First-principles data

BaGaSb3 [Cc] was studied in r2SCAN+rVV10, where its formation energy equals -0.51 eV/atom.
Within r²SCAN, LaCoAl [P21/c] is found to have a formation energy of -0.30 eV/atom.
MgPtTe [F-43m] was studied in r²SCAN, where its formation energy equals -0.73 eV/atom.
CaMgRh2Ge2 [P-3m1] was studied in r²SCAN, where its formation energy equals -0.72 eV/atom.
Tb8CrTe13Cl [Cmc21] was studied in r2SCAN+rVV10, where its formation energy equals -1.61 eV/atom.
BiPd2Te2 [P63/mmc] was studied in r2SCAN+rVV10, where its formation energy equals -0.34 eV/atom.
NpSbTe [P4/nmm] was studied in r2SCAN+rVV10, where its formation energy equals -1.11 eV/atom.
Sr2CoIrO6 [P-1] was studied in r2SCAN+U, where its formation energy equals -2.03 eV/atom.
Zr3Fe7B2 [R-3m] was studied in r²SCAN, where its formation energy equals -0.26 eV/atom.
Cu3Au8Ga2 [P2/m] was studied in r²SCAN, where its formation energy equals -0.04 eV/atom.
Within r²SCAN, Y5RuAu4 [P4/mmm] is found to have a formation energy of -0.81 eV/atom.
Nb2NiRh2 [C2/m] was studied in r²SCAN, where its formation energy equals -0.34 eV/atom.
Within r²SCAN, LaCu6In6 [Immm] is found to have a formation energy of -0.20 eV/atom.
Within r²SCAN, Ba2Pd4PtSb3 [P-4m2] is found to have a formation energy of -0.76 eV/atom.
CuAl2(P2O7)2 [P21/c] was studied in r²SCAN, where its formation energy equals -2.50 eV/atom.
Within r²SCAN, Ag3NbS4 [Pmn21] is found to have a formation energy of -0.55 eV/atom.
Tb4Si3S12 [P21/c] was studied in r²SCAN, where its formation energy equals -1.65 eV/atom.
Within r2SCAN+rVV10, ordered CsNa0.5Li0.5Se [Ibam] is found to have a formation energy of -1.36 eV/atom.
Within r2SCAN+U, RbCr2HfO8 [C2/m] is found to have a formation energy of -2.33 eV/atom.
Within r2SCAN+rVV10, ordered Cs0.5Rb0.5CdSb [P-3m1] is found to have a formation energy of -0.51 eV/atom.
Within r²SCAN, TlAlF4 [I4/mcm] is found to have a formation energy of -3.26 eV/atom.
HoB6 [Pm-3m] was studied in r²SCAN, where its formation energy equals -0.45 eV/atom.
Ca2ScCrO6 [P21/c] was studied in r2SCAN+U, where its formation energy equals -2.98 eV/atom.
La5ON4 [Immm] was studied in r²SCAN, where its formation energy equals -1.89 eV/atom.
Within r2SCAN+rVV10, Sn6P2Se3S [C2/m] is found to have a formation energy of -0.27 eV/atom.
Within r2SCAN+rVV10, BaMgCdAs2 [P3m1] is found to have a formation energy of -0.98 eV/atom.
Within r2SCAN+rVV10, RbMg3CdSb3 [Pmm2] is found to have a formation energy of -0.52 eV/atom.
AgPuBr5 [C2/c] was studied in r2SCAN+rVV10, where its formation energy equals -1.20 eV/atom.
C16H20N4O4 [P-1] was studied in r2SCAN+rVV10, where its formation energy equals -0.26 eV/atom.
Within r²SCAN, Ag2CrO4 [Fddd] is found to have a formation energy of -1.16 eV/atom. In the lab, Ag2CrO4 (orthorhombic, Pnma) shows a formation enthalpy of -721.3 kJ/mol (298 K).
Within r²SCAN, Sr2TiPt4Ga3 [P-4m2] is found to have a formation energy of -0.91 eV/atom.
Within r²SCAN, LaNiZn2 [Cmcm] is found to have a formation energy of -0.41 eV/atom.